DFT results

crystal	space group	theory	remark	result
La₁₀CoPdBi₁₀	P4̄	r²SCAN	-	cell volume per atom 34 Å3/atom
Fe7Al4Ge6	Im-3m	r²SCAN	-	bulk elastic modulus 137 GPa
Be₄Al₇BO₁₆	P1	r²SCAN	-	cell volume per atom 8 Å3/atom
Lu₃Co₂Si₃	Cmcm	r²SCAN	-	G-modulus 83.9 GPa; Young's modulus E 203 GPa
Mg₃Co₂Ru	P3̄m1	r²SCAN	-	maximum on-site magnetic moment 1.85 μ_B; μ_0M 0.00 T; magnitude of the spin polarization at the Fermi level 0.00 %; ferromagnetic stabilization energy relative to the lowest competing magnetic order -7 meV per magnetic atom
ScMnInBi₃	P3̄m1	r2SCAN+rVV10	-	cell volume per atom 28 Å3/atom
LaCuO₃	Fd3̄m	r2SCAN+U	-	energy gain ΔE of the lowest spin order identified, collinear or noncollinear, vs. the candidate's own order 0.0 meV per magnetic atom; frozen-geometry noncollinear (NCL) energy gain 0.0 meV per magnetic atom; E(lowest collinear) − E(noncollinear) 0.0 meV per magnetic atom; E(lowest coplanar or collinear) − E(noncoplanar) 0.0 meV per magnetic atom; stabilization energy of the lowest collinear or noncollinear state relative to the ferromagnet 73 meV per magnetic atom; magnetization allowing for noncollinear spins 0.00 T
Cu₄ZnO₃	Pmmm	r²SCAN	-	heat of formation -0.7 eV atom⁻¹
Li₆Ni₂CuN₃	C2/m	r²SCAN	-	maximum on-site magnetic moment 0.65 μ_B; μ_0M 0.00 T; magnitude of the spin polarization at the Fermi level 0.00 %; ferromagnetic stabilization energy relative to the lowest competing magnetic order -17 meV per magnetic atom
Li₃ScP₂ (0001) surface	P3̄m1	r²SCAN	may be polar	specific surface energy 0.9 J m⁻²
HfZr₃O	P1	a learned potential, at 300 K with vibrations, on a structure that the potential relaxed and DFT didn't	-	vibrationally corrected equilibrium volume at room temperature (machine learning interatomic potential) 18.81 Å3/atom
CSb₇	P2/m	r2SCAN+rVV10	-	calculated energy gap 0.0 eV